First-principles data

## gas-phase reaction Ba(Me-amd)2 → Ba(Me-amd) + Me-amd, Me-amd: N,N'-dimethylacetamidinato
a collision-limit estimate on ωB97M(2)//PBE0-D3(BJ) results
remark: not checked against measurements
log10 of an upper bound on the high-pressure rate constant in s⁻¹ (200 °C): -21.8
log10 of an upper bound on the high-pressure rate constant in s⁻¹ (300 °C): -14.6
log10 of an upper bound on the high-pressure rate constant in s⁻¹ (400 °C): -9.5